According to DFT-r2SCAN, the ordered CaMgHf1.5Zr0.5O6(001) surface in #76 has an E_surf of 1.56 J/m².

According to DFT-PBEsol, the (201) surface of Ti3P in Pnma has an E_surf of 2.27 J/m².

At the DFT-r2SCAN level, the Zr3P(101) surface in #62 shows an E_surf of 1.86 J/m².

At the DFT-r2SCAN level, the (130) surface of ThNi4Al in Cmmm (no spin) shows an E_surf of 1.97 J/m².

According to DFT-r2SCAN, the Th2Zr2Ir(001) surface in #139 has an E_surf of 0.83 J/m².

According to DFT-r2SCAN, the LaYScAlO6(112) surface in #2 has an E_surf of 1.27 J/m².

At the DFT-r2SCAN level, the B2 MgPd(221) surface shows an E_surf of 1.37 J/m².

According to DFT-r2SCAN, the (001) surface of Pa2HfSiN2 in Pmmn has an E_surf of 1.74 J/m².